First-principles data

We ran DFT (r2SCAN) on Zr5SiN8 (space group R-3m) (remark: doubtful: the cell and its end members may not have kept one structure) and found that its energy of mixing ΔE_mix (reference states: Si3N4 and Zr3N4, both in space group Fd-3m) is 183.5 meV atom⁻¹.